According to r2SCAN on HSE06 geometries, a substitutional Co impurity at the In site in bixbyite In2O3 [Ia-3, cubic] (charge -1, spin 3/2, on the In site with 6 O at a mean 2.19 Å, about C2 symmetry, nucleus: O with 3 In at 2.11 to 2.19 Å and 1 Co at 2.21 Å, 2.21 Å from the atom with the most spin, mean of 2 alike) (remark: in a test radical the isotropic part was over 25% off the all-electron value) has a ¹⁷O A_iso of -12.6 MHz and a ¹⁷O anisotropic HFCC A_aniso (A∥ = A_iso + 2A_aniso) of -2.51 MHz. According to DFT-r2SCAN, HfO2 (Pca2₁) doped with Ti at 6.25% of the cation sublattice ((111) film, -2% biaxial strain, Hf30Ti2O64 SQS cell, homogeneous polarization switching with polar and spacer layers interchanged) (remark: not checked against measurements) has an energy offset of the reversed-polarization state from the starting state, without dopant migration of 0.0 meV per formula unit and a switched charge density along c divided by two (Ps) of 56.9 μC/cm2. At the DFT-HSE06 level, interstitial O near the interface of SiO2 on 4H-SiC(11-20) (1.1 Å into the 4H-SiC from interface 2, bonded to 2 Si at charge 0, bonded to 2 Si at charge -2) (remark: one site in one model; the defect moves or rebonds away from this site) shows a net spin moment, q = 0 of 0.00 Bohr magnetons, a distance from the O atom to its nearest bonded neighbor, Si, in the 0 charge state of 1.617 Å and an intrinsic atomic orbital charge, O atom, q = 0 of -0.89 e. According to ωB97M-V/SMD//B3LYP-D4, acid hydrolysis of the Ta–O bond in the Ta2O5 cluster model TaO(OH)2-OTaO(OH)2 by aqueous H3O⁺ (1 M etchant, +4 explicit H2O, hydrolytic cleavage) (remark: this method missed its lab check; the metal has fewer neighbors than in many solids, so may react far more easily than its film; the metal may hold too few waters; ωB97M-V's barriers on metals are below measured ones; forms with a further bridge, which can be much lower, were left out) has an implicit-solvent correction to the activation free energy at 25 °C of -39.3 kJ/mol, a ZPE part of the Gibbs barrier (25 °C) of -1.6 kJ/mol, a thermal enthalpy correction to ΔG‡ (excluding ZPE) at 25 °C of -1.6 kJ/mol and a −TΔS‡ at 25 °C of 2.6 kJ/mol.